Simulation summary

HSE06 gives the (100) surface of RhCoP (P4/nmm) (8.7 Å film) a computed bandgap of 0.0 eV.
r2SCAN gives the (001) surface of Pt3AgCu8 (C2/m) (19.2 Å film) (remark: doubtful: the cells may differ in a second way, such as a distortion that only some of them made, so their differences needn't come from the stated change) a film thickness (nucleus to nucleus) of 17.49 angstrom and a minimum distance between any two atoms of 2.508 angstrom.